When Y on the Zr site paired with F on the O site (Y$_{\mathrm{Zr}}$–F$_{\mathrm{O}}$) in monoclinic ZrO$_{2}$ (charge -1, spin 1/2, on the O site with 3 Zr at a mean 2.09 Å, about C1 symmetry, nucleus: Zr with 7 O at 2.08 to 2.26 Å, 3.24 Å from the atom with the most spin) is calculated with r2SCAN on HSE06 geometries (remark: hardly checked against measurements for such a metal; much of the isotropic part may be the PAW potential's error; the isotropic part is numerically unsure by about 3 MHz; the orbital term is left out, and may be large; the isotropic part lacks core polarization; in a test radical the isotropic part was over 25% off the all-electron value), the a$_{iso}$(⁹¹Zr) is 27.2 MHz.